{"compound": "Pd₃La₂Ge₅", "space_group": "Ibam", "method": "r²SCAN", "bare conduction-electron plasma energy Ep [eV]": 3.25, "lowest unscreened intraband plasma energy over electric-field directions [eV]": 2.33, "Q_LSP (−ε′/ε″) at 633 nm": 0.07, "solar absorptance of an opaque sample [%]": 42, "visible light transmittance of a 10 nm film [%]": 27, "mean interband ε″ (800–2500 nm)": 37}
{"compound": "InHf₆Mg", "space_group": "P4/mmm", "method": "r²SCAN", "bare conduction-electron plasma energy Ep [eV]": 2.68, "ħω of the lowest plasmon [eV]": 14.28, "Q_LSP (−ε′/ε″) at 633 nm": 0.13, "solar absorptance of an opaque sample [%]": 39, "visible light transmittance of a 10 nm film [%]": 22, "energy width ΔE of the hyperbolic window [eV]": 0.00}